Sc₂As (001) (No. 129), 22.3 Å thick film | vdW-DF-cx | E_vac − E_F 2.8 eV
InZnAgSe₃ (010) (No. 8), 4.1 Å thick film | r²SCAN+D3(BJ)-ATM | computed energy gap 1.9 eV
NiPdSi₂ (No. 11) | GGA-PBEsol | E_form -0.6 eV/atom
BiBaO₃ (No. 146), antimony substituting for bismuth (site 2 of 2), on 1 of 8 sublattice sites | r²SCAN | unit-cell edge length a 6.075 Å | unit-cell edge length c 16.77 Å | average bond length at the dopant site (6 nearest neighbors) 2.009 Å | change in average atomic volume -1.693 %
ordered Li₂BeSn₀.₇₅Ge₀.₂₅ (No. 215) | GGA-PBEsol | E_form -0.2 eV/atom
Heusler InPd₂Sc (110) (No. 225), 4.6 Å thick film | HSE | mean density of states in a window of roughly ±0.2 eV centred on E_F 0.412 states/eV per atom
In₄CuAu (No. 123) | MACE-MPA-0 (machine-learned potential) | elastic tensor component C44 18.68 GPa | Poisson's ratio (Voigt–Reuss–Hill average) 0.350 | aggregate compressional wave velocity V_P 3.067 km s⁻¹ | speed of sound (shear waves, polycrystal) 1.474 km s⁻¹ | Debye characteristic temperature from elastic data 172.4 K
Mn₂CaC₂ (No. 70) | TM | magnetic moment 0.4 μB/atom
Fe₂Ca₂Ge₂N (010) (No. 12), 3.9 Å thick film | r²SCAN | surface energy γ 1.4 J m-2
HfScN₂ (No. 194), neutral scandium on the hafnium site, cell size N_atoms = 32 | vdW-DF | mean density of states in a window of roughly ±0.4 eV centred on E_F 0.266 states/eV per atom
AlTa₆Ge (No. 200), indium substituting for germanium, on 1 of 4 sublattice sites | TM | mean density of states in a window of roughly ±0.4 eV centred on E_F 1.045 states/eV per atom
Ba2SiSe4 (P21/m) | HSE | computed largest gap near E_F 3.271 eV | computed highest occupied to lowest unoccupied eigenvalue gap 3.271 eV
thortveitite (Sc2Si2O7) (C2/m), Ru substituting for Si, 1 in 8 | optB86b-vdW (remark: doubtful: it includes the strain energy of another functional's geometry) | energy of substitution 7.3 eV
Zr5RuCo4 (P4/mmm), (110) surface, 6.7 Å film | MACE-MPA-0 (machine-learned potential) | surface energy γ 1.6 J m-2
CuAuTiHf (No. 99), cobalt substituting for copper, 12.5% Co doping | r²SCAN+SOC | mean density of states in a window of roughly ±0.4 eV centred on E_F 0.581 states/eV per atom
BiMg₈ (100) (No. 139), 14.6 Å thick film | GGA-PBEsol | surface energy γ 0.7 J m-2